Relaxed structures from a DFT study of the reaction O-H* + LaCp3 → O-La(C5H5)2* + CpH (first ligand exchange) on hydroxylated α-Al2O3(0001), with 15.3 bridging OH per nm²

They can include metastable forms, forms that only their symmetry keeps from distorting, and reference structures, such as a clean host or a free molecule. Many lattices were held, and may come from another functional. Learned potentials proposed many of the starting structures, and made any amorphous part.

A slab (49 Al, 15 C, 36 H, 1 La and 84 O atoms), relaxed in r2SCAN+rVV10 with the first 35 atoms held:
185
Lattice="12.5758 0 0 -6.2879 10.891 0 0 0 25" pbc="T T F"
Al 0.001 0 6
Al 8.085 1.556 6
Al 3.594 3.112 6
Al -0.897 4.668 6
Al 7.187 6.224 6
Al 2.696 7.78 6
Al -1.796 9.335 6
O 11.002 0.59 6.137
O 1.299 1.069 6.137
O 3.871 1.453 6.137
O 6.511 2.146 6.137
O 9.383 2.625 6.137
O -0.621 3.009 6.137
O 2.019 3.702 6.137
O 4.892 4.181 6.137
O 7.464 4.565 6.137
O -2.472 5.258 6.137
O 0.401 5.737 6.137
O 2.972 6.121 6.137
O 5.612 6.814 6.137
O -4.091 7.293 6.137
O -1.519 7.677 6.137
O 1.121 8.369 6.137
O 3.994 8.848 6.137
O 6.565 9.233 6.137
O -3.37 9.925 6.137
O -0.498 10.404 6.137
O 2.074 10.788 6.137
Al 5.39 1.038 7.002
Al 0.899 2.594 7.002
Al 8.984 4.149 7.002
Al 4.492 5.705 7.002
Al 0.001 7.261 7.002
Al -4.49 8.817 7.002
Al 3.594 10.373 7.002
Al 2.696 0.52 7.278
Al 10.779 2.075 7.28
Al 6.289 3.63 7.279
Al 1.798 5.187 7.279
Al -2.693 6.742 7.279
Al 5.39 8.298 7.278
Al 0.899 9.855 7.279
O 4.275 0.068 8.276
O 6.788 0.559 8.275
O 9.598 0.933 8.277
O -0.215 1.624 8.277
O 2.296 2.115 8.275
O 5.108 2.487 8.278
O 7.87 3.178 8.278
O 10.381 3.674 8.281
O 0.617 4.046 8.281
O 3.378 4.733 8.279
O 5.889 5.226 8.273
O 8.704 5.599 8.279
O -1.113 6.289 8.283
O 1.396 6.78 8.279
O 4.208 7.154 8.275
O 6.971 7.846 8.275
O -3.091 8.338 8.276
O -0.284 8.709 8.28
O 2.478 9.401 8.279
O 4.99 9.894 8.274
O -4.774 10.266 8.275
Al 0 -0.001 9.145
Al 7.186 6.221 9.145
Al 2.697 7.777 9.149
Al -1.796 9.337 9.145
Al 8.086 1.556 9.151
Al 3.595 3.109 9.151
Al -0.895 4.667 9.155
Al 5.389 1.039 9.607
Al 0.898 2.594 9.606
Al 8.983 4.154 9.611
Al 4.49 5.702 9.606
Al -0.003 7.262 9.61
Al -4.495 8.817 9.603
Al 3.589 10.372 9.606
O 8.36 0.123 10.459
O 11.186 0.476 10.456
O 1.114 0.961 10.456
O 3.869 1.675 10.461
O 6.697 2.032 10.465
O 9.198 2.522 10.463
O -0.624 3.236 10.458
O 2.209 3.589 10.459
O 4.707 4.073 10.464
O 7.456 4.786 10.451
O -2.275 5.154 10.483
O 0.205 5.639 10.484
O 2.971 6.342 10.457
O 5.796 6.701 10.457
O 8.295 7.187 10.452
O -1.521 7.886 10.476
O 1.305 8.254 10.464
O 3.806 8.74 10.459
O 6.562 9.454 10.456
O -3.185 9.812 10.457
O -0.686 10.296 10.451
Al 2.696 0.515 11.385
Al 10.781 2.072 11.379
Al 6.291 3.627 11.391
Al 1.805 5.183 11.382
Al -2.708 6.742 11.388
Al 5.389 8.293 11.382
Al 0.9 9.852 11.382
Al 12.553 0.01 11.706
Al 8.065 1.572 11.721
Al 3.577 3.128 11.719
Al -0.91 4.684 11.731
Al 7.163 6.239 11.705
Al 2.677 7.797 11.716
Al -1.819 9.354 11.706
O 0.64 4.205 12.54
O 8.717 5.755 12.517
O 6.941 0.441 12.606
H 4.817 0.597 12.65
O 9.612 1.103 12.562
O -0.411 1.543 12.592
O 2.444 1.999 12.601
H 0.356 2.145 12.571
O 5.116 2.654 12.566
O 7.667 3.098 12.621
O -2.044 3.56 12.611
H 8.421 3.715 12.621
O 3.176 4.65 12.624
O 6.04 5.116 12.599
H 3.934 5.262 12.645
O 1.559 6.657 12.605
O 4.218 7.323 12.562
O 6.77 7.766 12.609
O -2.953 8.22 12.579
H 7.516 8.393 12.61
O -0.283 8.892 12.551
O 2.271 9.317 12.614
O 5.141 9.776 12.599
H 3.025 9.931 12.649
O -4.771 10.435 12.562
O -2.222 10.869 12.623
H -0.559 6.816 12.713
O -1.303 6.181 12.759
H 7.315 0.161 13.447
H 2.81 1.731 13.448
H 8.869 5.944 13.446
H 1.96 6.34 13.42
H -0.172 9.233 13.44
H 5.521 9.501 13.438
H 9.776 1.34 13.475
H 5.288 2.894 13.477
H -1.68 3.279 13.457
H 0.831 4.35 13.468
H 6.385 4.874 13.463
H 4.381 7.573 13.473
H -2.685 8.01 13.478
H -4.622 10.707 13.469
H 0.949 8.044 14.395
H -0.216 2.646 14.477
H 7.961 7.079 14.583
H 8.169 4.369 14.893
H -1.388 9.269 15.108
C -0.217 3.179 15.418
H 1.764 4.224 15.406
C 8.361 6.546 15.439
C 0.473 8.023 15.365
C 8.412 5.133 15.625
C -0.75 8.65 15.734
La -1.361 5.881 15.806
C 0.838 3.986 15.919
H 10.471 2.477 16.352
C -1.188 3.049 16.427
H 1.904 6.801 16.538
C 0.984 7.37 16.498
C -3.84 7.156 16.648
H -3.812 8.222 16.827
C 8.804 4.894 16.955
C -0.967 8.388 17.104
C 0.52 4.324 17.252
H 8.915 3.925 17.418
C -0.739 3.765 17.561
C -3.542 6.141 17.583
C 0.085 7.574 17.57
H -1.792 8.75 17.7
H 1.135 4.902 17.926
H -1.252 3.843 18.511
H -3.237 6.289 18.612
H 0.2 7.209 18.583

A slab (49 Al, 10 C, 30 H, 1 La and 84 O atoms), relaxed in r2SCAN+rVV10 with the first 35 atoms held:
174
Lattice="12.5758 0 0 -6.2879 10.891 0 0 0 25" pbc="T T F"
Al 0.001 0 6
Al 8.085 1.556 6
Al 3.594 3.112 6
Al -0.897 4.668 6
Al 7.187 6.224 6
Al 2.696 7.78 6
Al -1.796 9.335 6
O 11.002 0.59 6.137
O 1.299 1.069 6.137
O 3.871 1.453 6.137
O 6.511 2.146 6.137
O 9.383 2.625 6.137
O -0.621 3.009 6.137
O 2.019 3.702 6.137
O 4.892 4.181 6.137
O 7.464 4.565 6.137
O -2.472 5.258 6.137
O 0.401 5.737 6.137
O 2.972 6.121 6.137
O 5.612 6.814 6.137
O -4.091 7.293 6.137
O -1.519 7.677 6.137
O 1.121 8.369 6.137
O 3.994 8.848 6.137
O 6.565 9.233 6.137
O -3.37 9.925 6.137
O -0.498 10.404 6.137
O 2.074 10.789 6.137
Al 5.391 1.038 7.002
Al 0.899 2.594 7.002
Al 8.984 4.149 7.002
Al 4.492 5.705 7.002
Al 0.001 7.261 7.002
Al -4.491 8.817 7.002
Al 3.594 10.373 7.002
Al 2.695 0.52 7.278
Al 10.781 2.076 7.278
Al 6.289 3.631 7.277
Al 1.796 5.187 7.28
Al -2.694 6.741 7.276
Al 5.39 8.299 7.28
Al 0.901 9.855 7.278
O 4.28 0.067 8.282
O 6.789 0.557 8.278
O 9.601 0.929 8.275
O -0.212 1.622 8.277
O 2.299 2.116 8.276
O 5.107 2.487 8.279
O 7.868 3.176 8.275
O 10.38 3.669 8.27
O 0.616 4.047 8.279
O 3.375 4.736 8.284
O 5.885 5.226 8.273
O 8.698 5.6 8.269
O -1.113 6.293 8.277
O 1.399 6.786 8.279
O 4.204 7.153 8.284
O 6.969 7.848 8.274
O -3.093 8.34 8.274
O -0.28 8.713 8.279
O 2.479 9.399 8.284
O 4.993 9.894 8.278
O -4.772 10.269 8.276
Al 8.09 1.555 9.147
Al 3.594 3.111 9.147
Al 7.185 6.22 9.14
Al -1.796 9.334 9.145
Al 0.005 0.003 9.151
Al -0.905 4.666 9.158
Al 2.694 7.778 9.159
Al 5.392 1.035 9.608
Al 0.897 2.599 9.609
Al 8.983 4.147 9.603
Al 4.482 5.708 9.611
Al -0.003 7.266 9.6
Al -4.492 8.823 9.601
Al 3.602 10.373 9.607
O -0.621 3.235 10.448
O 7.462 4.788 10.444
O -2.287 5.136 10.448
O 8.292 7.186 10.442
O 8.368 0.119 10.455
O 11.193 0.481 10.463
O 1.121 0.972 10.465
O 3.873 1.677 10.464
O 6.698 2.028 10.462
O 9.195 2.514 10.454
O 2.208 3.586 10.472
O 4.705 4.078 10.465
O 0.211 5.651 10.459
O 2.958 6.339 10.49
O 5.798 6.704 10.456
O -1.523 7.907 10.456
O 1.306 8.249 10.486
O 3.819 8.737 10.465
O 6.573 9.467 10.457
O -3.181 9.82 10.457
O -0.673 10.292 10.474
Al 2.701 0.522 11.387
Al 10.781 2.084 11.379
Al 6.3 3.628 11.377
Al 1.745 5.17 11.397
Al -2.72 6.723 11.351
Al 5.418 8.309 11.386
Al 0.925 9.852 11.37
Al -0.014 0.038 11.722
Al 8.067 1.572 11.715
Al 3.585 3.134 11.708
Al -0.875 4.683 11.745
Al 7.159 6.246 11.704
Al 2.733 7.79 11.734
Al -1.82 9.346 11.705
O 6.945 0.42 12.604
H 4.843 0.596 12.634
O 9.607 1.1 12.562
O -0.419 1.563 12.616
O 2.48 2.019 12.646
H 0.307 2.214 12.635
O 5.123 2.667 12.558
O 7.668 3.091 12.613
O -2.043 3.555 12.587
H 8.429 3.699 12.644
O 0.628 4.314 12.633
O 3.165 4.684 12.606
O 6.065 5.102 12.596
H 3.912 5.314 12.63
O 8.686 5.764 12.551
O -1.391 6.226 12.558
O 4.269 7.31 12.556
O 6.783 7.774 12.607
O -2.97 8.233 12.572
H 7.551 8.373 12.629
O -0.27 8.829 12.608
O 2.288 9.32 12.609
O 5.153 9.788 12.599
H 3.033 9.947 12.649
O -4.758 10.462 12.568
O -2.198 10.869 12.621
H -0.781 6.964 12.654
O 1.646 6.713 12.756
H 0.86 7.275 12.84
H 7.363 0.16 13.431
H 2.939 1.693 13.428
H -1.646 3.286 13.423
H 6.53 4.799 13.383
H 5.524 9.505 13.439
H 9.771 1.373 13.466
H 5.304 2.898 13.471
H 8.85 6.026 13.458
H 4.427 7.5 13.481
H -2.687 7.978 13.454
H -0.177 9.242 13.472
H -4.608 10.723 13.477
H -1.948 5.021 14.441
H 4.985 4.81 14.469
La 1.564 4.81 14.666
H -0.759 7.333 15.044
H 4.013 2.378 15.188
C 4.37 4.583 15.322
C -1.272 5.177 15.263
C -0.636 6.396 15.575
C 3.818 3.332 15.669
C -0.855 4.218 16.21
H -1.188 3.187 16.263
C 3.92 5.534 16.264
H 4.191 6.583 16.289
C 0.154 6.197 16.735
C 3.037 3.511 16.839
C 0.009 4.853 17.127
C 3.115 4.866 17.208
H 0.746 6.949 17.241
H 2.508 2.732 17.375
H 0.477 4.383 17.98
H 2.635 5.321 18.062

A slab (49 Al, 10 C, 30 H, 1 La and 84 O atoms), relaxed in r2SCAN+rVV10 with the first 35 atoms held:
174
Lattice="12.5758 0 0 -6.2879 10.891 0 0 0 25" pbc="T T F"
Al 0.001 0 6
Al 8.085 1.556 6
Al 3.594 3.112 6
Al -0.897 4.668 6
Al 7.187 6.224 6
Al 2.696 7.78 6
Al -1.796 9.335 6
O 11.002 0.59 6.137
O 1.299 1.069 6.137
O 3.871 1.453 6.137
O 6.511 2.146 6.137
O 9.383 2.625 6.137
O -0.621 3.009 6.137
O 2.019 3.702 6.137
O 4.892 4.181 6.137
O 7.464 4.565 6.137
O -2.472 5.258 6.137
O 0.401 5.737 6.137
O 2.972 6.121 6.137
O 5.612 6.814 6.137
O -4.091 7.293 6.137
O -1.519 7.677 6.137
O 1.121 8.369 6.137
O 3.994 8.848 6.137
O 6.565 9.233 6.137
O -3.37 9.925 6.137
O -0.498 10.404 6.137
O 2.074 10.789 6.137
Al 5.391 1.038 7.002
Al 0.899 2.594 7.002
Al 8.984 4.149 7.002
Al 4.492 5.705 7.002
Al 0.001 7.261 7.002
Al -4.491 8.817 7.002
Al 3.594 10.373 7.002
Al 2.695 0.519 7.277
Al 10.781 2.076 7.279
Al 6.29 3.631 7.277
Al 1.795 5.187 7.28
Al -2.694 6.74 7.278
Al 5.391 8.299 7.28
Al 0.9 9.855 7.278
O 4.28 0.065 8.278
O 6.789 0.557 8.277
O 9.6 0.93 8.276
O -0.214 1.624 8.276
O 2.297 2.118 8.273
O 5.109 2.488 8.274
O 7.868 3.176 8.277
O 10.38 3.668 8.272
O 0.614 4.048 8.281
O 3.376 4.738 8.279
O 5.887 5.227 8.274
O 8.698 5.599 8.272
O -1.112 6.291 8.28
O 1.4 6.784 8.281
O 4.205 7.154 8.283
O 6.969 7.847 8.276
O -3.093 8.338 8.274
O -0.279 8.711 8.279
O 2.479 9.4 8.284
O 4.993 9.895 8.278
O -4.772 10.268 8.274
Al 0.006 0.005 9.15
Al 8.09 1.554 9.148
Al 3.596 3.112 9.137
Al 7.185 6.221 9.145
Al -1.796 9.332 9.144
Al -0.907 4.665 9.163
Al 2.694 7.778 9.157
Al 5.393 1.033 9.605
Al 0.898 2.602 9.61
Al 8.981 4.147 9.606
Al 4.485 5.708 9.609
Al -0.003 7.263 9.602
Al -4.493 8.82 9.602
Al 3.601 10.375 9.607
O 3.869 1.674 10.448
O 8.289 7.183 10.446
O 8.368 0.119 10.457
O 11.191 0.483 10.465
O 1.116 0.967 10.455
O 6.699 2.027 10.459
O 9.195 2.516 10.46
O -0.617 3.235 10.459
O 2.21 3.6 10.463
O 4.705 4.076 10.456
O 7.456 4.787 10.453
O -2.287 5.132 10.452
O 0.213 5.65 10.473
O 2.968 6.336 10.491
O 5.796 6.703 10.459
O -1.523 7.901 10.459
O 1.31 8.246 10.483
O 3.82 8.74 10.462
O 6.572 9.466 10.457
O -3.182 9.816 10.453
O -0.674 10.291 10.468
Al 2.698 0.518 11.384
Al 10.781 2.085 11.386
Al 6.296 3.624 11.377
Al 1.757 5.174 11.405
Al -2.724 6.716 11.355
Al 5.419 8.311 11.384
Al 0.923 9.85 11.37
Al -0.014 0.039 11.72
Al 8.065 1.573 11.718
Al 3.586 3.12 11.686
Al 7.148 6.24 11.716
Al 2.737 7.792 11.728
Al -1.822 9.346 11.703
Al -0.869 4.68 11.758
O 5.121 2.652 12.534
O 6.944 0.421 12.603
H 4.827 0.604 12.63
O 9.606 1.104 12.566
O -0.416 1.564 12.618
O 2.432 2.023 12.566
H 0.325 2.199 12.62
O 7.659 3.094 12.617
O -2.039 3.561 12.607
H 8.413 3.711 12.647
O 3.206 4.659 12.63
O 6.024 5.104 12.599
H 3.979 5.263 12.636
O 8.678 5.755 12.553
O -1.399 6.212 12.577
H -0.781 6.948 12.619
O 4.272 7.325 12.561
O 6.783 7.774 12.611
O -2.968 8.229 12.573
H 7.556 8.367 12.628
O -0.269 8.838 12.594
O 2.286 9.316 12.611
O 5.157 9.791 12.604
O -4.76 10.455 12.564
O -2.207 10.869 12.612
O 0.637 4.316 12.657
O 1.685 6.681 12.739
H 3.029 9.945 12.652
H 0.884 7.201 12.89
H 7.346 0.164 13.439
H 5.262 2.905 13.447
H -1.642 3.278 13.437
H 6.421 4.819 13.428
H 5.552 9.514 13.436
H 9.768 1.37 13.472
H 2.749 1.817 13.453
H 8.87 6.004 13.458
H 4.418 7.587 13.471
H -2.68 7.982 13.456
H -0.174 9.255 13.456
H -4.582 10.703 13.473
H -0.5 7.462 14.523
H 4.075 1.783 14.641
La 1.654 4.735 14.657
H -1.754 5.143 14.939
C 3.655 2.492 15.344
C -0.276 6.758 15.307
H 5.152 4.153 15.353
C -0.949 5.542 15.543
C 4.245 3.709 15.75
H 1.886 1.385 16.132
C 2.526 2.26 16.162
C 0.71 6.922 16.306
H 1.373 7.773 16.41
C -0.38 4.954 16.696
C 3.498 4.213 16.838
C 2.443 3.313 17.095
H -0.686 4.02 17.151
C 0.632 5.815 17.173
H 3.714 5.117 17.395
H 1.706 3.397 17.879
H 1.245 5.655 18.047

A slab (49 Al, 10 C, 30 H, 1 La and 84 O atoms), relaxed in r2SCAN+rVV10 with the first 35 atoms held:
174
Lattice="12.5758 0 0 -6.2879 10.891 0 0 0 25" pbc="T T F"
Al 0.001 0 6
Al 8.085 1.556 6
Al 3.594 3.112 6
Al -0.897 4.668 6
Al 7.187 6.224 6
Al 2.696 7.78 6
Al -1.796 9.335 6
O 11.002 0.59 6.137
O 1.299 1.069 6.137
O 3.871 1.453 6.137
O 6.511 2.146 6.137
O 9.383 2.625 6.137
O -0.621 3.009 6.137
O 2.019 3.702 6.137
O 4.892 4.181 6.137
O 7.464 4.565 6.137
O -2.472 5.258 6.137
O 0.401 5.737 6.137
O 2.972 6.121 6.137
O 5.612 6.814 6.137
O -4.091 7.293 6.137
O -1.519 7.677 6.137
O 1.121 8.369 6.137
O 3.994 8.848 6.137
O 6.565 9.233 6.137
O -3.37 9.925 6.137
O -0.498 10.404 6.137
O 2.074 10.789 6.137
Al 5.391 1.038 7.002
Al 0.899 2.594 7.002
Al 8.984 4.149 7.002
Al 4.492 5.705 7.002
Al 0.001 7.261 7.002
Al -4.491 8.817 7.002
Al 3.594 10.373 7.002
Al 2.695 0.519 7.277
Al 10.781 2.076 7.279
Al 6.29 3.631 7.277
Al 1.795 5.186 7.28
Al -2.694 6.74 7.278
Al 5.391 8.299 7.279
Al 0.9 9.855 7.278
O 4.28 0.065 8.278
O 6.788 0.557 8.278
O 9.599 0.931 8.277
O -0.215 1.625 8.276
O 2.297 2.119 8.274
O 5.109 2.488 8.274
O 7.868 3.176 8.279
O 10.38 3.668 8.275
O 0.613 4.049 8.282
O 3.378 4.737 8.277
O 5.887 5.226 8.276
O 8.698 5.598 8.274
O -1.113 6.291 8.28
O 1.399 6.783 8.279
O 4.206 7.154 8.28
O 6.969 7.846 8.276
O -3.093 8.336 8.274
O -0.281 8.711 8.279
O 2.48 9.401 8.28
O 4.994 9.897 8.276
O -4.772 10.267 8.272
Al 0.008 0.005 9.149
Al 3.596 3.112 9.138
Al 7.186 6.22 9.147
Al 2.695 7.778 9.148
Al -1.797 9.332 9.145
Al 8.088 1.555 9.15
Al -0.907 4.666 9.167
Al 5.391 1.033 9.606
Al 0.898 2.602 9.611
Al 8.98 4.146 9.609
Al 4.487 5.706 9.607
Al -0.004 7.264 9.601
Al -4.492 8.819 9.602
Al 3.602 10.378 9.605
O 1.114 0.961 10.448
O 3.869 1.676 10.446
O 8.288 7.18 10.448
O 8.366 0.12 10.457
O 11.19 0.483 10.465
O 6.696 2.026 10.464
O 9.194 2.516 10.464
O -0.613 3.237 10.468
O 2.208 3.612 10.458
O 4.704 4.076 10.462
O 7.453 4.784 10.457
O -2.286 5.131 10.458
O 0.207 5.651 10.473
O 2.973 6.338 10.481
O 5.795 6.702 10.462
O -1.524 7.896 10.463
O 1.312 8.253 10.471
O 3.825 8.742 10.455
O 6.573 9.464 10.456
O -3.181 9.815 10.451
O -0.675 10.288 10.469
Al 2.699 0.517 11.383
Al 10.781 2.084 11.388
Al 6.292 3.621 11.385
Al 1.753 5.181 11.399
Al -2.725 6.713 11.359
Al 5.422 8.311 11.382
Al 0.92 9.85 11.371
Al -0.013 0.04 11.719
Al 8.063 1.571 11.721
Al 3.578 3.123 11.687
Al 7.146 6.237 11.718
Al 2.745 7.8 11.705
Al -1.82 9.345 11.704
Al -0.866 4.679 11.768
O 2.407 2.024 12.516
O 5.107 2.652 12.549
O 6.939 0.418 12.6
H 4.816 0.604 12.644
O 9.605 1.099 12.566
O -0.417 1.561 12.619
H 0.325 2.194 12.633
O 7.655 3.09 12.622
O -2.04 3.558 12.612
H 8.408 3.707 12.648
O 3.211 4.67 12.641
O 6.02 5.104 12.604
H 3.988 5.267 12.622
O 8.676 5.75 12.55
O -1.408 6.205 12.603
H -0.796 6.949 12.643
O 4.265 7.329 12.566
O 6.782 7.772 12.612
O -2.974 8.229 12.566
H 7.554 8.367 12.622
O -0.267 8.822 12.592
O 2.291 9.317 12.602
O 5.158 9.789 12.604
H 3.028 9.954 12.644
O -4.761 10.451 12.562
O -2.213 10.865 12.612
O 0.637 4.344 12.687
O 1.667 6.693 12.674
H 0.867 7.224 12.805
H 7.317 0.162 13.446
H 2.6 1.886 13.448
H -1.647 3.268 13.44
H 6.406 4.823 13.438
H 5.56 9.51 13.431
H 9.772 1.351 13.475
H 5.238 2.899 13.466
H 8.89 5.967 13.458
H 4.395 7.624 13.469
H -2.722 8.006 13.465
H -0.174 9.18 13.481
H -4.562 10.681 13.471
H -0.855 7.312 14.585
H 3.858 1.747 14.665
La 1.674 4.934 14.657
H 1.623 8.378 14.834
C -0.126 7.086 15.346
H 1.281 1.427 15.421
C 3.305 2.375 15.355
C 1.16 7.65 15.491
C 1.977 2.175 15.789
C 3.861 3.428 16.117
H 4.883 3.786 16.061
C -0.324 6.159 16.396
H -1.226 5.586 16.578
C 1.757 7.065 16.633
C 1.722 3.086 16.84
H 2.739 7.298 17.027
C 2.893 3.846 17.051
C 0.831 6.163 17.198
H 0.802 3.159 17.406
H 3.034 4.612 17.799
H 0.979 5.577 18.094

A slab (49 Al, 10 C, 30 H, 1 La and 84 O atoms), relaxed in r2SCAN+rVV10 with the first 35 atoms held:
174
Lattice="12.5758 0 0 -6.2879 10.891 0 0 0 25" pbc="T T F"
Al 0.001 0 6
Al 8.085 1.556 6
Al 3.594 3.112 6
Al -0.897 4.668 6
Al 7.187 6.224 6
Al 2.696 7.78 6
Al -1.796 9.335 6
O 11.002 0.59 6.137
O 1.299 1.069 6.137
O 3.871 1.453 6.137
O 6.511 2.146 6.137
O 9.383 2.625 6.137
O -0.621 3.009 6.137
O 2.019 3.702 6.137
O 4.892 4.181 6.137
O 7.464 4.565 6.137
O -2.472 5.258 6.137
O 0.401 5.737 6.137
O 2.972 6.121 6.137
O 5.612 6.814 6.137
O -4.091 7.293 6.137
O -1.519 7.677 6.137
O 1.121 8.369 6.137
O 3.994 8.848 6.137
O 6.565 9.233 6.137
O -3.37 9.925 6.137
O -0.498 10.404 6.137
O 2.074 10.788 6.137
Al 5.39 1.038 7.002
Al 0.899 2.594 7.002
Al 8.984 4.149 7.002
Al 4.492 5.705 7.002
Al 0.001 7.261 7.002
Al -4.49 8.817 7.002
Al 3.594 10.373 7.002
Al 2.695 0.518 7.279
Al 10.779 2.074 7.279
Al 6.29 3.631 7.278
Al 1.797 5.191 7.279
Al -2.693 6.743 7.278
Al 5.389 8.297 7.278
Al 0.899 9.854 7.278
O 4.272 0.072 8.283
O 6.784 0.561 8.276
O 9.599 0.932 8.274
O -0.214 1.624 8.278
O 2.295 2.119 8.286
O 5.104 2.489 8.284
O 7.872 3.176 8.279
O 10.386 3.67 8.28
O 0.618 4.043 8.282
O 3.378 4.731 8.279
O 5.89 5.22 8.274
O 8.704 5.596 8.277
O -1.116 6.292 8.277
O 1.397 6.784 8.275
O 4.21 7.152 8.274
O 6.975 7.842 8.276
O -3.093 8.339 8.276
O -0.287 8.715 8.274
O 2.478 9.403 8.274
O 4.992 9.892 8.27
O -4.774 10.268 8.277
Al 8.088 1.553 9.15
Al 3.594 3.117 9.15
Al -0.895 4.672 9.149
Al 7.192 6.216 9.147
Al 6.284 10.889 9.141
Al 2.697 7.782 9.163
Al -1.796 9.335 9.151
Al 5.386 1.042 9.609
Al 0.901 2.597 9.607
Al 8.989 4.145 9.61
Al 4.493 5.709 9.6
Al -0.003 7.27 9.604
Al -4.493 8.807 9.605
Al 3.585 10.363 9.605
O 2.972 6.337 10.441
O 5.815 6.687 10.444
O 3.798 8.734 10.449
O 6.556 9.44 10.448
O 8.357 0.127 10.452
O 11.183 0.466 10.455
O 1.104 0.959 10.465
O 3.854 1.686 10.472
O 6.695 2.036 10.464
O 9.204 2.517 10.466
O -0.609 3.222 10.476
O 2.202 3.611 10.495
O 4.703 4.08 10.476
O 7.471 4.782 10.461
O -2.278 5.139 10.468
O 0.205 5.631 10.45
O 8.31 7.181 10.462
O -1.52 7.906 10.462
O 1.299 8.264 10.451
O -3.189 9.811 10.461
O -0.693 10.306 10.465
Al 2.68 0.51 11.367
Al 10.788 2.061 11.389
Al 6.3 3.625 11.386
Al 1.793 5.268 11.379
Al -2.678 6.738 11.388
Al 5.374 8.264 11.369
Al 0.9 9.854 11.376
Al 8.069 1.573 11.719
Al 3.587 3.14 11.711
Al -0.898 4.675 11.715
Al 7.179 6.235 11.712
Al -1.821 9.367 11.723
Al 6.238 10.84 11.701
Al 2.636 7.77 11.764
O 4.234 7.278 12.483
O -4.772 10.44 12.542
O 4.036 0.013 12.615
O 6.938 0.449 12.601
H 4.793 0.627 12.644
O 9.612 1.101 12.561
O -0.438 1.456 12.625
O 2.371 2.062 12.611
O 5.108 2.642 12.565
O 7.665 3.095 12.623
O -2.003 3.543 12.605
H 8.417 3.714 12.65
O 0.678 4.304 12.62
O 6.053 5.102 12.607
O 8.724 5.766 12.569
O -1.274 6.21 12.616
O 1.578 6.638 12.635
H -0.514 6.824 12.58
O 6.764 7.748 12.612
O -2.93 8.22 12.613
H 7.516 8.364 12.636
O -0.281 8.899 12.568
O 2.271 9.341 12.593
O 5.114 9.731 12.587
H 3.034 9.946 12.593
H 0.429 1.878 12.669
H 1.032 3.404 12.672
O 3.216 4.637 12.703
H 3.97 5.263 12.663
H 7.331 0.162 13.43
H 6.451 4.816 13.434
H 4.404 7.383 13.418
H -2.524 7.939 13.438
H 5.438 9.452 13.448
H 9.784 1.319 13.478
H 2.706 1.77 13.466
H 5.293 2.878 13.475
H -1.674 3.319 13.48
H 8.86 6.047 13.475
H -0.096 9.155 13.472
H -4.58 10.55 13.473
H -0.161 2.486 14.53
H 3.331 8.66 14.5
La 1.667 5.568 14.664
H 5.033 6.587 15.041
H -1.595 4.665 15.248
C 0.07 3.179 15.325
C 3.261 7.936 15.299
C 4.118 6.846 15.567
C -0.687 4.301 15.718
H 1.917 2.278 16.196
C 1.171 3.066 16.205
C 2.234 7.926 16.268
H 1.436 8.655 16.353
C 3.625 6.175 16.714
C -0.064 4.868 16.858
C 1.074 4.096 17.162
H 4.078 5.313 17.189
C 2.477 6.858 17.156
H -0.418 5.729 17.412
H 1.757 4.262 17.981
H 1.881 6.608 18.021
